According to GGA-PBEsol, the (112̄0) face of CoAg₃Al₃ (space group R3m) (film thickness 4.3 Å) has a work function of 4.3 eV.